First-principles data

F/c-TaN(100) (cubic phase) with 10.4 F atoms nm⁻² adsorbed on the originally clean surface, 0.77 nm² supercell
functional: r2SCAN+rVV10
remark: r2SCAN+rVV10's magnetism here may be an artefact; the slab may be too thin; the starting surface has a lower form
electronic work function: 7.05 eV
modification-induced work function change, ΔΦ: 3.93 eV